With GGA-PBE, we obtain for cubic KOsO₃ a ΔHf of -1.2 eV atom⁻¹.
Calculations on Ba₃Mn₄O₉ (space group P6̄m2, #187) with r2SCAN+U yield a ΔHf of -2.4 eV atom⁻¹.
Calculations on LiSrZr2F11 (space group C2/m) with r²SCAN yield a ΔHf of -4.0 eV atom⁻¹.
Calculations on ScGa (space group I4₁/amd, #141) with GGA-PBE yield a ΔHf of -0.6 eV atom⁻¹.